Calculated properties

ωB97M-V//r²SCAN+rVV10 predicts that the reaction Al* + 3 F* + 3 NH3(g) → Al vacancy + Al(NH2)3(g) + 3 HF(g) at a top Al atom (originally bonded to 3 F and 3 O) on fluorinated α-Al2O3(0001), with 10.2 F per nm² (in a rebuilt form of the surface, 1.37 nm² cell) (remark: r2SCAN+rVV10 missed its lab check on which materials etch; the surface has many rebuilt forms, and lower ones may exist) has a ΔE$_{rxn}$ per atom removed (overall reaction) of 7.59 eV. HISS predicts that Be on Ga's site next to Ca on Ga's site in wurtzite GaN in P63mc (net spin 1 μB at charge +1 and 0 μB at charge 0) (remark: such values missed their lab check) has an emission linewidth at 0 K for electron capture by the +1 charge state of 0.59 eV. r²SCAN+rVV10 predicts that B1 MgO in which 1 Mg atoms are replaced by Al and 1 more by Li, in 16 formula units (space group I4/mmm, lowest-energy configuration sampled, fully relaxed at zero pressure) (remark: not checked against measurements) has a mean bond distance around Mg of 2.085 Å, a minimum bond length around Mg of 2.036 Å, an effective coordination number (ECoN) of Mg of 6, a largest deviation of Mg from its ideal lattice site of 0.04 Å, a mean bond distance around Li of 2.160 Å and a minimum bond length around Li of 2.126 Å. r2SCAN meta-GGA gives an O vacancy with added F near the interface of SiO2 on GaN(1-100) (0.7 Å into the amorphous SiO2 from interface 1) (remark: one site in one model; not checked against measurements) a binding energy of F relative to a free F atom (positive if bound), charge state +1 before and after binding of 6.29 eV, a binding energy of F relative to a free F atom (positive if bound), charge state 0 before and after binding of 4.05 eV, a binding energy relative to an isolated F atom (positive if bound) with the Fermi level at the valence band maximum of GaN of 6.29 eV, an energy cost of removing the bound F as a free atom with E$_{F}$ at mid-gap of GaN of 5.78 eV and an energy gain on capture of a neutral F atom from vacuum (Fermi level at the GaN conduction-band minimum, positive if exothermic) of 4.59 eV. r²SCAN ΔSCF on r²SCAN+rVV10 geometries predicts that a Si atom (in C3H9Si; bonded to 3 C, and to O of the surface) of reacted SiMe3Cl (split into C3H9Si (on O) and Cl (on Zn)) on bare wurtzite ZnO(10-10) (coverage 0.75 per nm²) (remark: not checked against measurements; other products may be lower) has a Si 2p3/2 binding energy shift relative to Si bonded to 3 C and one Cl in gas-phase SiMe3Cl of -0.79 eV, an initial state contribution to the Si 2p3/2 XPS shift relative to Si bonded to 3 C and Cl in SiMe3Cl vapour of 0.34 eV and a ΔE$_{FS}$(Si 2p3/2) relative to Si bonded to 3 C and Cl in gaseous SiMe3Cl of -1.13 eV. r²SCAN+rVV10 gives the reaction O-AlBr2* + NH3 → O-AlBr(NH2)* + HBr (co-reactant's ligand exchange; following O-H* + AlBr3 → O-AlBr2* + HBr; the grafted Al is bonded to one O and one OH of the surface) on hydroxylated α-cristobalite SiO$_{2}$(101) (single silanols, 4.9 OH/nm²) (calculated in a cell of 1.63 square nanometers) (remark: the saddle covers only part of the step; the saddle may be that of another motion; charges from the smooth valence density) a Bader charge on the reacting O atom in the transition state of -1.45 e, a Bader charge on the reacting Al atom in the transition state of 2.39 e, a Bader charge on the reacting Br atom in the transition state of -0.69 e and a Bader charge on the reacting N atom in the transition state of -1.65 e. transition-state theory on r²SCAN+rVV10 gives a lone Zn adatom at an A-type step edge on the Zn(0001) surface (remark: this method missed its lab check on barriers) a hop frequency per pathway along the bottom of the step at 25 °C of 7.2e+08 s⁻¹, a hop frequency per pathway along the bottom of the step at 100 °C of 3.8e+09 s⁻¹, a hop frequency per pathway along the bottom of the step at 250 °C of 2.5e+10 s⁻¹ and a hop frequency per pathway along the bottom of the step at 400 °C of 7.2e+10 s⁻¹. r²SCAN+rVV10//rev-vdW-DF2 gives the splitting of Al(CH2CHCH2)Cl2* into AlCl2* and CH2CHCH2* on the Ni2Al3(10-11) surface with aluminum as the outermost layer (remark: the same calculation in rev-vdW-DF2 missed its lab check) an E$_{TS}$ − E$_{IS}$, with the adsorbed reactant as initial state of 0.52 eV and a transition-state level on the energy profile, with the gas-phase reactant as zero of -2.39 eV. r2SCAN meta-GGA gives CdTe in F$\bar{4}$3m, No. 216 (under (111)[$\bar{1}$$\bar{1}$2] shear, all other stress components relaxed) a stored elastic energy under 21% shear deformation of 61.1 meV atom⁻¹ and a stored elastic energy under 24.5% shear deformation of 84.8 meV atom⁻¹. ωB97M-V//ωB97X-D3(BJ) predicts that gaseous HfH (name: hafnium monohydride) has an adiabatic electron affinity EA_ad of 0.22 eV. HSE06 hybrid DFT gives Mg on Si's site next to Si on C's site in 4H-SiC in P63mc (in its lowest form at each charge) (remark: a charge isn't stable at this strain; not checked against measurements) a thermodynamic transition level ε(0/-1) relative to the valence band maximum under -2% biaxial strain in the (001) plane of 1.362 eV. r2SCAN meta-GGA gives C diffusion along the coherent interface of Ir(111) with Ru(0001) (1:1 lattice match, 0° rotation, strains of 0.5% and 0.5% in Ru) (remark: this method missed its lab check; an idealized interface) an energy barrier for interstitial carbon migration parallel to [$\bar{1}$01] of 1.29 eV and an energy barrier for interstitial carbon migration parallel to [1$\bar{2}$1] of 1.29 eV. PBEsol on r²SCAN geometries predicts that K dissolved in Os in P6$_{3}$/mmc, No. 194 (remark: the same calculation in r2SCAN missed its lab check on differences between solutes) has an equilibrium E$_{a}$ for diffusion via vacancies, from the ground-state site of 5.22 eV. rev-vdW-DF2 gives an ordered monolayer of the phosphonic acid C11H23O3P (R-PO(OH)2 → RPO3H* + H*, R = undec-10-enyl, H* on a surface anion) on adsorbate-free anatase TiO$_{2}$(101) (Γ = 3.45 molecules nm⁻², 2/cell) (remark: this kind of calculation missed its lab check; such changes were mostly too negative) a ΔWF upon coating (vacuum-level offset, band bending not included) of -0.92 eV. BEEF-vdW on rescaled rev-vdW-DF2 geometries predicts that Al-terminated Al$_{3}$Ta(110) with one Ta atom 1.3 Å below the surface replaced by Pd (remark: the same calculation in rev-vdW-DF2 missed its lab check on pure metals) has a substitutional energy of Pd at the Ta site (μ_Pd and μ_Ta from the pure solids) of 0.13 eV and a segregation energy relative to the equivalent site 4.0 Å below the surface (negative if this site is favored) of 0.07 eV. LAK on r²SCAN geometries gives an In atom (bonded to 5 O at 2.09 to 2.17 Å) in amorphous In-Zn-O with In:Zn = 2:1 (quenched, defect-free, sample ID 4) (remark: such values missed their lab check, which had only other elements; a learned potential made the glass) a ¹¹⁵In NMR quadrupolar coupling parameter C_Q of 242 MHz. rev-vdW-DF2 predicts that (CH$_{3}$)$_{3}$CNH$_{2}$(ad) → CH$_{3}$C(CH$_{2}$)(CH$_{3}$)NH$_{2}$(ad) + H(ad) on Cp/Rh(111) (Cp precoverage 1.9 × 10¹⁴ cm⁻²) (1.57 nm² of surface per periodic cell) (remark: this method missed its lab check on clean surfaces' barriers) has an E$_{TS}$ − E$_{IS}$, with the adsorbed reactant as initial state of 0.78 eV. ωB97X-D3(BJ) gives gaseous Sn(SiCl3)Cl a molecular dipole moment of 3.10 D. HISS + one-dimensional multiphonon theory with HSE06 coupling gives P on O's site in β-Ga2O3 in C2/m (on the O site with 4 Ga neighbours at a mean 2.01 Å, and after taking an electron on the O site with 3 Ga neighbours at a mean 1.87 Å, net spin 0 μB at charge +7 and 1 μB at charge +6) (remark: it has rearranged away from the named sites; the same atoms are lower as another defect; one charge is never the lowest (negative U); an unsure charge correction; one vibration describes it poorly; from an extrapolated curve; near or past the s-wave limit, so it only shows fast capture; such values missed their lab check badly, and real capture can be far faster) an electron capture cross-section σ$_{n}$ at room temperature via direct multiphonon emission, defect charge q = +7 before capture of 9.3e-12 cm². r²SCAN molecular dynamics predicts that the recoil ejection of HfCl from the surface of bare m-HfO$_{2}$($\bar{1}$11) surface with HCl added (0.8 per nm²) (Hf at z$_{top}$ − 1.82 Å (z$_{top}$ = highest atom), HfCl kicked as one unit along the outward normal with its shared ligands, bonded to the surface via 6 Hf-O and 2 Cl-Hf, A = 1.31 nm², T = 0 K, 22.91 eV recoil, single trajectory, fragment = kicked atoms + ligands that went with them − any that came off) has a rise of the departing fragment at 112.3 fs of 3.53 Å, a rise of the departing fragment at 136.3 fs of 4.02 Å, a rise of the departing fragment at 161.8 fs of 4.51 Å, a rise of the departing fragment at 193.3 fs of 5.02 Å, a rise of the departing fragment at 232.3 fs of 5.52 Å and a rise of the departing fragment at 269.8 fs of 6.02 Å. r²SCAN+rVV10 predicts that the added W atom (originally bonded to 4 W) carrying 2 CO on (110) surface of tungsten with one adatom (simulation cell with a 1.77 nm² cross-section parallel to the surface) (remark: a state may be metastable) has a net Bader charge on the W atom of 0.71 e, a sum of the Bader charges of the ligands of -2.36 e, a displacement of the W atom away from the surface of 0.14 Å, a shortest tungsten–surface bond length of 2.52 Å and a number of surface atoms still bonded to the W atom of 4. HSE06 hybrid DFT gives V_Ge near the SiO$_{2}$/Ge(001) interface (4.9 Å into Ge from interface 1, 4-fold Ge-coordinated site) (remark: one site in one model; not converged with the cell's size; this method missed its lab check) a defect effective U parameter centered on charge state 0 of 0.39 eV, a defect effective U parameter centered on charge state -1 of 0.23 eV and a defect effective U parameter centered on charge state -2 of 0.42 eV. r2SCAN meta-GGA gives a Zn atom (bonded to 5 O; 3.73 Å from the defect) at an O vacancy holding one H (charge -1; as H on metal; the missing O was bonded to 2 In and 2 Zn; nearest metals Zn at 1.7 Å, Zn at 2.0 Å, In at 2.3 Å, In at 2.4 Å and Ga at 3.5 Å) in a-In–Ga–Zn–O with cation ratio In:Ga:Zn = 5:1:3 (remark: such values missed their lab check; a learned potential made the glass; it may ionize in a larger cell; metals trap two of the electrons, and in HSE06 such forms are almost never as stable as charge +1) a QCC C_Q for Zn-67 of 18.7 MHz and an asymmetry η$_{Q}$ of the quadrupole coupling tensor of 0.65. r2SCAN meta-GGA predicts that an O atom (bonded to 3 In and 1 Zn; 3.76 Å from the defect) at interstitial H (charge -1; as H on metal; nearest metals Zn at 1.9 Å, Ga at 2.0 Å, In at 2.1 Å, In at 3.1 Å and In at 3.1 Å) in a-In–Ga–Zn–O with cation ratio In:Ga:Zn = 10:1:1 (remark: such values missed their lab check; a learned potential made the glass; usually not the lowest form at this charge) has a C_Q (e²qQ/h) of ¹⁷O of -1.85 MHz and an asymmetry η$_{Q}$ of the quadrupole coupling tensor of 0.85. DFT (PBEsol) predicts that adsorbed atomic H on the (110) surface of NiAl in Pm-3m (unreconstructed, with the step along [1-11], on the vicinal (5 4 -1) surface with terraces 10.5 Å wide, one H per 9.9 Å of step, with H at the step, bonded to 1 Ni of the step's edge and 1 Ni of the terrace) (remark: converged only to about 0.04 eV) has a WF shift vs. the pristine surface of -0.05 eV. HSE06 hybrid DFT predicts that Ca migration by the interstitial mechanism in cubic Sc2O3 in Ia-3 (path: the lowest for long-range travel, charge +2) (remark: not checked against measurements) has a migration energy of 2.23 eV, a volume of migration, defined as +∂E$_{m}$/∂p of 5.6 Å3, a lowest slope of migration energy vs. tensile biaxial strain in the (001) plane among hop orientations of -191 meV/%, a rate of change of the diffusion barrier with equibiaxial tensile strain in the (001) plane, highest value over orientations of 10 meV/%, a (∂E$_{m}$/∂ε)_min over orientations, uniaxial stress along [110], tension positive of -154 meV/% and a maximum strain derivative of the migration barrier over orientations, uniaxial stress along [110] (tensile strain positive) of 64 meV/%. PW6B95-D3(BJ)//ωB97X-D3(BJ) predicts that the reactant complex for gas-phase abstraction from BBr$_{3}$ by GeH$_{3}$ to give BBr$_{2}$ and GeH$_{3}$Br (spin-1/2 state) (remark: not checked against measurements) has a ΔH_298 with respect to the isolated reactants of -44.1 kJ/mol. binary-encounter-Bethe (BEB) theory on G0W0 levels//ωB97X-D3(BJ) predicts that gaseous Ir(SiH3)(CO)4 (name: tetracarbonyl(silyl)iridium) (remark: not checked against measurements) has a maximum total electron ionization cross section σ$_{max}$ of 22.0 Å² and an electron energy at the peak of the ionisation cross section of 82 eV. r²SCAN+rVV10 with HSE06 band edges predicts that a Ti interstitial in ordered AlSb$_{0.5}$As$_{0.5}$ in P$\bar{4}$m2, No. 115 (alloy with an ordered atomic arrangement) (remark: a lower state may be missing; such peaks were too low in GaN) has an emission maximum assuming radiative electron capture by a center of charge +2 of 0.78 eV. r2SCAN meta-GGA predicts that In substituting for Si at the vacancy-type Frank partial dislocation in Si in Fd$\bar{3}$m, No. 227 (Burgers vector 1/3⟨111⟩, line along ⟨110⟩, fault plane (111), core structure: 5/7 ring, with every atom fourfold, one defect per 15.4 Å of line) (remark: not checked against measurements) has an ε(+1/0) − E$_{VBM}$,bulk at the core of 0.40 eV, an ε(0/-1) − E$_{VBM}$,bulk at the core of 0.43 eV and a charge transition level ε(0/-1) in the bulk, relative to the VBM of 0.07 eV. r²SCAN ΔSCF gives an added O atom (bonded to 3 Ti at 2.20 to 2.27 Å and 2 Zr at 2.23 to 2.34 Å; 1.4 Å outside the electrode's outer plane that the polarization points towards) at interstitial O (1.4 Å outside the electrode's outer plane that the polarization points towards) in a stack of TiN(111)/orthorhombic Hf$_{0.5}$Zr$_{0.5}$O$_{2}$/TiN(111) stack (remark: atoms' shifts narrowly missed their lab check; one small model of the interface; the stack's own moments are left out; the shift's zero is unsure by a few tenths of an eV) an O 1s core-level shift vs. the average line 3–5.5 Å from the metal in pristine orthorhombic Hf$_{0.5}$Zr$_{0.5}$O$_{2}$ of -0.18 eV. optB88-vdW//rev-vdW-DF2 predicts that the reaction SiCl4* → SiCl3* + Cl* on Ni-terminated δ-Ni2Si(100) (axes b < a < c) precovered with 13.4 Si per nm² (1.05 nm² cell) (remark: the same calculation in rev-vdW-DF2 missed its lab check on clean surfaces' barriers; the saddle is mainly another motion than the bond's breaking; it binds differently on the clean surface; the clean surface's value is doubtful) has a transition-state destabilization relative to the clean surface, both energies referenced to the gas (positive = less stable) of 0.56 eV.